Task: estimate the LAK on r²SCAN geometries result for an In atom (bonded to 6 O at 2.08 to 2.28 Å) in amorphous indium-gallium oxide (1:5 In:Ga) (pristine, quenched model 7) (remark: such values missed their lab check, which had only other elements; a learned potential made the glass).
Answer: quadrupole coupling C_Q of ¹¹⁵In 101 MHz

Task: estimate the HSE06 on r²SCAN geometries result for an In atom (bonded to 7 O; 3.90 Å from the defect) at an O vacancy holding one H (charge -1; as H on metal; the missing O was bonded to 1 In, 2 Ga and 1 Zn; nearest metals Ga at 1.6 Å, Ga at 1.6 Å, Zn at 2.1 Å, In at 2.1 Å and In at 3.7 Å) in amorphous multicomponent oxide with In, Ga and Zn cations in a mole ratio of 2:1:1 (remark: such values missed their lab check, which had only other elements; a learned potential made the glass; it may ionize in a larger cell; metals trap two of the electrons, and in HSE06 such forms are almost never as stable as charge +1).
Answer: quadrupole coupling C_Q of ¹¹⁵In -352 MHz

Task: estimate the HSE06 on r²SCAN geometries result for an In atom (with a share of the trapped electrons; neighbours O at 2.07, 2.11, 2.26 and 2.28 Å; nearest metal In at 3.14 Å; 1.95 Å from the defect) at an O vacancy (charge 0; the missing O was bonded to 4 In; nearest metals In at 2.0 Å, In at 2.2 Å, In at 2.5 Å, In at 2.5 Å and In at 3.4 Å) in amorphous In2O3 (remark: such values missed their lab check, which had only other elements; a learned potential made the glass; it may ionize in a larger cell).
Answer: quadrupole coupling C_Q of ¹¹⁵In -215 MHz and field-gradient asymmetry η 0.38

Q: What does HSE06 on r²SCAN geometries give for an In atom (bonded to 6 O; 3.88 Å from the defect) at an O vacancy holding two H (charge 0; as two H on metals; the missing O was bonded to 2 In and 1 Ga; nearest metals Ga at 1.7 Å, In at 2.2 Å, In at 2.2 Å, In at 3.6 Å and Ga at 3.7 Å) in amorphous indium-gallium oxide (1:1 In:Ga) (remark: such values missed their lab check, which had only other elements; a learned potential made the glass)?
A: The quadrupole coupling C_Q of ¹¹⁵In is -200 MHz.